Crystal; Symmetry; Theory; Result
Ag2Si2O5; Pbcn; r²SCAN; "b-axis hole effective mass 2.5 m₀; hole mass along the a-axis 4.2 m₀; c-axis hole effective mass 6.5 m₀"
Rb2SnI3Br; Immm; r2SCAN+rVV10; "b-axis hole effective mass 0.071 m₀; hole mass along the a-axis 0.12 m₀"
silver yttrium double molybdate; I-4m2; r²SCAN; "effective hole mass parallel to the ab plane 2.4 m₀; c-axis hole effective mass 2.6 m₀"
Ba2Nd2Fe4O11; Cmmm; r2SCAN+U; "c-axis hole effective mass 1.5 m₀; hole mass along the a-axis 1.7 m₀; b-axis hole effective mass 36 m₀"
SrBiNbO6; P-31c; r²SCAN; "effective hole mass parallel to the ab plane 7.4 m₀; c-axis hole effective mass 4.5 m₀"
BaNdFe2O5; P4/mmm; r2SCAN+U; "effective hole mass parallel to the ab plane 2.9 m₀; c-axis hole effective mass 0.98 m₀"
Rb3Mn2H9; R-3c; r²SCAN; "effective hole mass parallel to the ab plane 12 m₀; c-axis hole effective mass 9.4 m₀"
BiInSeS2; P21/m; r2SCAN+rVV10; "b-axis hole effective mass 0.96 m₀; mh at 2° to [001] 1.1 m₀; valence-band hole effective mass at an angle of 2° to the reciprocal axis a* 1.9 m₀"